Simulation summary

At the transition-state theory on HSE06-D3(BJ)//r2SCAN+rVV10 level, the reaction SiHCl* → Si* + HCl(g) (elimination from an adsorbed fragment; the group's Cl leaves with one of its own H atoms) bridging neighbouring atoms of two dimers in one row (Si and Si) on otherwise hydrogen-covered silicon (001)-(2×1) surface (2.36 nm² cell) (remark: not checked against measurements; the reference surface relaxed to a lower form) shows a log10 of the rate constant of crossing the barrier in s⁻¹ (400 °C) of -5.0, a log10 of the rate constant of crossing the barrier in s⁻¹ (600 °C) of -0.7, a log10 of the rate constant of crossing the barrier in s⁻¹ (800 °C) of 2.1 and a log10 of the rate constant of crossing the barrier in s⁻¹ (1000 °C) of 3.9.
At the ωB97M-V//ωB97X-D3(BJ) level, the gas-phase dissociation MoCl(OMe) → Mo(OMe) + Cl (remark: not checked against measurements) shows a bond dissociation energy at 0 K of 4.34 eV.